Calculated properties

Task: estimate the DFT (PBEsol) result for an Au atom occupying a Cu lattice site (site 2 of 2) in gamma′-Cu3Al (1 in every 24 substituted).
Answer: substitution energy E_sub -0.09 eV

Task: estimate the r2SCAN+D4 result for an Al atom occupying a Cd lattice site in BaCdOSe (P6_3mc) (1 in every 8 substituted).
Answer: substitution energy E_sub -0.65 eV

Q: What does PET-OMat-S (machine-learned potential) give for S substituting for Te (site 2 of 2) in La4GeTe3 (Cmmm) (1 in 12)?
A: The substitution energy E_sub is -0.95 eV.

Task: estimate the r2SCAN meta-GGA result for a Ti atom occupying a Bi lattice site in LaBiAl2O6 (R3) (1 in every 4 substituted) (remark: doubtful: the run may have ended in a false, metastable or unconverged electronic or spin state).
Answer: substitution energy E_sub -2.77 eV

Q: What does DFT (PBEsol) give for a Sb atom occupying a Sn lattice site in Pd7Sn (Fm-3m) (1 in every 4 substituted)?
A: The substitution energy E_sub is 0.31 eV.

Task: estimate the r2SCAN+rVV10 result for an Ir atom occupying a Bi lattice site in Bi2Ge3O9 (P6_3/m) (1 in every 4 substituted).
Answer: substitution energy E_sub 4.82 eV

Task: estimate the SevenNet-0 (machine-learned potential) result for Cl substituting for S (site 2 of 3) in Sc5GeS5 (C2/m) (1 in 20).
Answer: substitution energy E_sub 0.33 eV

Task: estimate the r2SCAN meta-GGA result for a Pb atom occupying an In lattice site in ordered CuIn0.5Al0.5SSe (P1) (1 in every 4 substituted).
Answer: substitution energy E_sub 1.38 eV

Task: estimate the PET-MAD-S 1.6 (machine-learned potential) result for an Al atom occupying an In lattice site (site 4 of 5) in In5Ga2Te5Se2 (Cm) (1 in every 15 substituted).
Answer: substitution energy E_sub 0.04 eV

Task: estimate the SevenNet-l3i5 (machine-learned potential) result for a Cl atom occupying a N lattice site (site 4 of 4) in Ti5Ta3N4 (P4mm) (1 in every 16 substituted).
Answer: substitution energy E_sub 2.80 eV

Q: What does rev-vdW-DF2 give for a Bi atom occupying a Zn lattice site in Ti2ZnN MAX phase (1 in every 8 substituted) (remark: doubtful: it includes the strain energy of another functional's geometry)?
A: The substitution energy E_sub is -0.43 eV.

Q: What does r2SCAN meta-GGA give for B substituting for Ge (site 2 of 2) in SnGe3O8 (C2) (1 in 6)?
A: The substitution energy E_sub is 0.65 eV.

Q: What does DFT-LDA give for a B atom occupying a C lattice site in Na2MgC2O6 (R-3) (1 in every 8 substituted) (remark: doubtful: it includes the strain energy of another functional's geometry)?
A: The substitution energy E_sub is -0.48 eV.

Task: estimate the MACE-MPA-0 (machine-learned potential) result for an O atom occupying a C lattice site (next to 2 Hf and 4 Ti) in Ti3Hf2C2N3 (C2) (1 in every 10 substituted).
Answer: substitution energy E_sub -3.52 eV

Task: estimate the vdW-DF result for a Ga atom occupying a Zn lattice site in orthorhombic perovskite ZnGeO3 (1 in every 8 substituted) (remark: doubtful: it includes the strain energy of another functional's geometry).
Answer: substitution energy E_sub 0.39 eV

Q: What does r2SCAN meta-GGA give for a Ba atom occupying an Y lattice site (site 2 of 3) in monoclinic Y2O3 (1 in every 12 substituted)?
A: The substitution energy E_sub is 5.51 eV.

Q: What does HSE06 hybrid DFT give for an As atom occupying a Se lattice site (site 2 of 3) in ordered ZnS0.4Se0.6 (Cm) (1 in every 9 substituted) (remark: doubtful: it includes the strain energy of another functional's geometry)?
A: The substitution energy E_sub is 2.47 eV.

Task: estimate the DFT-LDA result for Ge substituting for P in chalcopyrite MgSiP2 (I-42d) (1 in 20) (remark: doubtful: it includes the strain energy of another functional's geometry).
Answer: substitution energy E_sub 1.94 eV

Task: estimate the HSE06 hybrid DFT result for a Ga atom occupying a Si lattice site (next to 4 C) in Si2C (I-4m2) (1 in every 20 substituted).
Answer: substitution energy E_sub 0.24 eV

Q: What does OFR2 give for Fe substituting for Si in Co2HfSi2 (I4/mmm) (1 in 10) (remark: doubtful: it includes the strain energy of another functional's geometry)?
A: The substitution energy E_sub is 2.24 eV.

Q: What does LAK give for a Sn atom occupying an In lattice site in TlSe-type In0.5Ga0.5Te (I4/mcm) (1 in every 8 substituted) (remark: doubtful: it includes the strain energy of another functional's geometry)?
A: The substitution energy E_sub is 1.37 eV.

Q: What does HSE06 hybrid DFT give for an Au atom occupying a Ru lattice site in La3Ru (Pnma) (1 in every 8 substituted)?
A: The substitution energy E_sub is -0.65 eV.

Task: estimate the HSE06 hybrid DFT result for Hg substituting for Ga (10-fold site) in ScPdGa4 (P21/m) (1 in 16).
Answer: substitution energy E_sub 0.51 eV

Q: What does SevenNet-0 (machine-learned potential) give for a N atom occupying a Se lattice site in stannite Cu2CdSnSe4 (1 in every 16 substituted)?
A: The substitution energy E_sub is 2.13 eV.

Q: What does r2SCAN+SOC give for Si substituting for Sb (site 3 of 4) in GaAl4AsSb4 (R3m) (1 in 28) (remark: doubtful: it includes the strain energy of another functional's geometry)?
A: The substitution energy E_sub is 1.18 eV.

Q: What does MACE-MPA-0 (machine-learned potential) give for a Ru atom occupying a Nb lattice site in orthorhombic perovskite KNbO3 (1 in every 8 substituted)?
A: The substitution energy E_sub is 6.64 eV.

Task: estimate the HSE06 hybrid DFT result for a Cd atom occupying a Ge lattice site in spinel Mg2GeO4 (1 in every 8 substituted) (remark: doubtful: it includes the strain energy of another functional's geometry).
Answer: substitution energy E_sub 7.96 eV

Task: estimate the r2SCAN meta-GGA result for an I atom occupying a Te lattice site (site 2 of 6) in CsSiTe3 (Cc) (1 in every 24 substituted).
Answer: substitution energy E_sub 0.20 eV

Task: estimate the MACE-MPA-0 (machine-learned potential) result for a Sb atom occupying a Se lattice site (site 3 of 3) in a sheet of ordered InSe0.75S0.25 (1 in every 12 substituted).
Answer: substitution energy E_sub 1.46 eV

Task: estimate the HSE06 hybrid DFT result for a N atom occupying an O lattice site in Y3ScO (R-3m) (1 in every 7 substituted).
Answer: substitution energy E_sub 2.60 eV

Task: estimate the r2SCAN meta-GGA result for a Ta atom occupying a Zr lattice site (site 2 of 2) in Zr4AuC2As (P-6m2) (1 in every 16 substituted).
Answer: substitution energy E_sub 0.78 eV

Q: What does r2SCAN meta-GGA give for a Si atom occupying a N lattice site in rock salt YN (1 in every 27 substituted)?
A: The substitution energy E_sub is 6.45 eV.